Formula & System & Theory & Remark & Result \\
\hline
Hf(NEt2)4 adsorbed on TiN(111), with a full layer of O in the places of the next N & coverage 0.68 per nm², intact & vdW-DF2 & an idealized termination; a bond of the surface opens & shortest bond from adsorbate N to surface Ti 2.10 Å \\
SiMe3(NMe2) adsorbed on hydroxylated anatase TiO2(001), with 4.7 terminal OH per nm² & coverage 0.78 per nm², intact & r2SCAN+rVV10 & the real surface's reconstruction is left out; at best metastable, as a reacted form is lower in r2SCAN+rVV10 & shortest bond from adsorbate N to surface Ti 2.44 Å; largest change in Si-N bond length on adsorption 0.082 Å; largest change in C-N bond length on adsorption 0.036 Å; largest change in C-H bond length on adsorption -0.014 Å \\
SiMe2(NMe2)2 adsorbed on bare Ti(0001) & coverage 0.84 per nm², intact & rev-vdW-DF2 & the program warned about an electronic state; at best metastable, as a reacted form is lower in r2SCAN+rVV10 & shortest bond from adsorbate N to surface Ti 2.30 Å \\
tBuNH2 adsorbed on bare C54-TiSi2(001) & coverage 0.64 per nm², intact & r2SCAN+rVV10 & the thin slab distorts; the surface is metastable, as it has a lower form & shortest bond from adsorbate N to surface Ti 2.28 Å; largest change in C-N bond length on adsorption 0.029 Å \\